DFT results

According to DFT (PBEsol), the (100) surface of Hf3CoGe2 in Pnma (5.3 Å film) has a surface energy of 1.98 J m⁻².

According to r2SCAN+D3(BJ), the hexagonal GaZr₂(101̄0) surface in P6₃/mmc (film 12.5 angstroms in thickness) has a surface energy of 2.32 J m⁻².

At the PET-OMAD-S (machine-learned potential) level, the tetragonal Si₂Y(110) surface (film 13.8 angstroms in thickness) shows a surface energy of 0.87 J m⁻².

At the hybrid DFT (HSE06) level, the GdFeO3-type BiMnO₃(100) surface (film 8.4 angstroms in thickness) (remark: doubtful: it includes the strain energy of another functional's geometry) shows a surface energy of 0.26 J m⁻².